PBEsol gives Au on Si's site in beta-Si3N4 [P63/m] (charge -3, Au relaxed off the site) a distance r(Au–N) to the 4th nearest N (counting atoms neighbouring Au or its site before relaxation) of 2.38 Å, an Au–N bond-stretching force constant (4th closest N atom among the neighbours of Au and of its original site) of 2.4 eV/Å², a distance r(Au–Si) to the nearest Si (counting atoms neighbouring Au or its initial position) of 2.44 Å and an Au–Si stretching force constant for the nearest Si among the neighbors of Au and of its initial site of 5.2 eV/Å².